| Formula | Case | Functional | Remark | Bader charge of the attacked In [e] | Bader charge of the leaving O [e] | Bader charge of the molecule's O [e] | Bader charge of the transferred H [e] |
|---|---|---|---|---|---|---|---|
| InGaZnO4 in the amorphous state | reaction In-O + H2O → In-OH + H-O of one molecule with one In-O bond, at one 2.12 Å bond picked for a low transition state, with the attacked In bonded to 6 O, and the leaving O to 1 Zn and 2 In at angles of 116° and 138° to the bond, in the product | r2SCAN+rVV10 | a learned potential made the glass; other bonds change too; the attacked bond doesn't fully break | 1.97 | -1.30 | -1.28 | 0.63 |